DFT results

GaRhY in Pnma, neutral v$_\text{Rh}$ center, 24-atom supercell, referenced to the pure elements
functional: PBEsol
E$_{form}$: 1.9 eV

Mg2Pt5Sb in Pbam, neutral Mg-on-Sb antisite, 32-atom cell, from the pure elements
functional: LDA
remark: doubtful: it includes the strain energy of another functional's geometry
E$_{form}$: -1.2 eV

Sn$_6$Ge$_9$Si in Cm, neutral Ge$_\text{i}$ center, 32-atom supercell, referenced to the pure elements
functional: SevenNet-0 (machine-learned potential)
E$_{form}$: 1.1 eV

MgTa2S4 in Imm2, neutral S vacancy (4-fold site), 35-atom cell, from the pure elements
functional: r²SCAN
E$_{form}$: 3.8 eV

Al$_6$CuNiPt$_2$ in P3m1, neutral v$_\text{Al}$ center (next to 3 Cu and 3 Pt), 30-atom supercell, referenced to the pure elements
functional: r²SCAN+SOC
E$_{form}$: 1.8 eV

Zn$_5$Mg$_2$STe$_6$ in R3m, neutral Zn$_\text{Mg}$ center (next to 1 S and 3 Te), 42-atom supercell, referenced to the pure elements
functional: LDA
remark: doubtful: it includes the strain energy of another functional's geometry
E$_{form}$: 0.8 eV

Rh$_2$MnTi$_3$ in P4/mmm, neutral v$_\text{Mn}$ center, 24-atom supercell, referenced to the pure elements
functional: PBEsol
E$_{form}$: 1.9 eV

ZnRu$_2$V in P4/mmm, neutral antisite vanadium on the ruthenium sublattice, 32-atom supercell, referenced to the pure elements
functional: MACE-MPA-0 (machine-learned potential)
E$_{form}$: 0.4 eV

AlGa$_4$Sb$_5$ in I$\bar{4}$, neutral Al$_\text{Sb}$ center (next to 4 Ga), 30-atom supercell, referenced to the pure elements
functional: SCAN
remark: doubtful: it includes the strain energy of another functional's geometry
E$_{form}$: 1.5 eV

CuBaAs in P2$_1$3, neutral v$_\text{Cu}$ center, 24-atom supercell, referenced to the pure elements
functional: MACE-MPA-0 (machine-learned potential)
E$_{form}$: 0.2 eV

Sn$_7$Ni$_3$ in Im$\bar{3}$m, neutral v$_\text{Sn}$ center (7-fold site), 40-atom supercell, Sn-rich conditions
functional: SevenNet-l3i5 (machine-learned potential)
E$_{form}$: -0.4 eV

Zr$_3$Ge$_2$ in P4/mbm, neutral v$_\text{Zr}$ center (6-fold site), 30-atom supercell, Zr-rich conditions
functional: r²SCAN
E$_{form}$: 3.7 eV

SnZr$_2$Mg in I4/mmm, neutral Mg$_\text{Zr}$ center, 36-atom supercell, referenced to the pure elements
functional: PBEsol
E$_{form}$: 0.5 eV

InMgBa$_4$ in P4/mmm, neutral v$_\text{Ba}$ center (4-fold site), 24-atom supercell, referenced to the pure elements
functional: r²SCAN+SOC
E$_{form}$: 1.5 eV

NiCu2Al in I-4m2, neutral Al-on-Ni antisite, 32-atom cell, from the pure elements
functional: PBEsol
E$_{form}$: 0.5 eV

AlCo$_6$Ta in P$\bar{6}$m2, neutral Ta$_\text{Co}$ center (site 1 of 2), 24-atom supercell, referenced to the pure elements
functional: r²SCAN+rVV10
remark: doubtful: it includes the strain energy of another functional's geometry
E$_{form}$: 0.8 eV

ZnCdSeTe in R3m, neutral v$_\text{Se}$ center, 28-atom supercell, referenced to the pure elements
functional: PBEsol
E$_{form}$: 2.6 eV

AlZn$_3$Sr$_3$ in P$\bar{1}$, neutral v$_\text{Zn}$ center (next to 1 Al and 1 Zn), 28-atom supercell, referenced to the pure elements
functional: HSE06
remark: doubtful: it includes the strain energy of another functional's geometry
E$_{form}$: 0.7 eV

RhIrTi$_4$ in P4/mmm, neutral v$_\text{Ti}$ center (next to 1 Ir, 4 Rh and 9 Ti), 24-atom supercell, referenced to the pure elements
functional: vdW-DF-cx
remark: doubtful: it includes the strain energy of another functional's geometry
E$_{form}$: 3.7 eV

B1 strontium sulfide, neutral v$_\text{Sr}$ center, 32-atom supercell, S-rich conditions
functional: r²SCAN
E$_{form}$: 3.2 eV

AlGaSe$_3$ in R3c, neutral v$_\text{Ga}$ center, 30-atom supercell, referenced to the pure elements
functional: r²SCAN+D4
remark: doubtful: it includes the strain energy of another functional's geometry
E$_{form}$: 3.8 eV

AlInPSb in Pmc2$_1$, neutral v$_\text{In}$ center, 32-atom supercell, referenced to the pure elements
functional: HSE06
remark: doubtful: it includes the strain energy of another functional's geometry
E$_{form}$: 2.8 eV

SrClBr in P4/nmm, neutral Br$_\text{Cl}$ center, 24-atom supercell, referenced to the pure elements
functional: vdW-DF2
remark: doubtful: it includes the strain energy of another functional's geometry
E$_{form}$: 0.7 eV

In$_8$PAs$_3$Sb$_4$ in Pm, neutral v$_\text{As}$ center (site 3 of 3), 32-atom supercell, referenced to the pure elements
functional: PBEsol
E$_{form}$: 2.1 eV

Zn$_3$RuZr$_2$ in R$\bar{3}$m, neutral Zr$_\text{Zn}$ center, 24-atom supercell, referenced to the pure elements
functional: r²SCAN+SOC
E$_{form}$: 0.7 eV

VAgF$_6$ in C2/m, neutral H$_\text{i}$ center, 32-atom supercell, referenced to the pure elements
functional: HSE06
remark: doubtful: it includes the strain energy of another functional's geometry
E$_{form}$: -1.1 eV

MoNb$_2$TaSe$_8$ in Pmm2, neutral v$_\text{Se}$ center (site 3 of 4), 24-atom supercell, referenced to the pure elements
functional: rev-vdW-DF2
E$_{form}$: 2.4 eV

AgAu$_2$Y$_3$ in P4/mmm, neutral v$_\text{Y}$ center (14-fold site), 24-atom supercell, referenced to the pure elements
functional: r²SCAN
E$_{form}$: 2.4 eV

NiFe$_4$Mn in P$\bar{1}$, neutral v$_\text{Fe}$ center (next to 9 Fe, 1 Mn and 2 Ni), 36-atom supercell, referenced to the pure elements
functional: MACE-MPA-0 (machine-learned potential)
E$_{form}$: 1.7 eV

Zn$_2$AuY$_4$Mg in R$\bar{3}$m, neutral Y$_\text{Mg}$ center, 32-atom supercell, referenced to the pure elements
functional: WC
remark: doubtful: it includes the strain energy of another functional's geometry
E$_{form}$: 0.9 eV

Al$_3$GaHf$_2$ in R$\bar{3}$m, neutral Al$_\text{Hf}$ center, 24-atom supercell, referenced to the pure elements
functional: rev-vdW-DF2
remark: doubtful: it includes the strain energy of another functional's geometry
E$_{form}$: 1.7 eV

BiSb$_5$Se$_2$Te$_7$ in P3m1, neutral Te$_\text{Sb}$ center (site 4 of 5), 45-atom supercell, referenced to the pure elements
functional: r²SCAN+D3(BJ)
E$_{form}$: 1.2 eV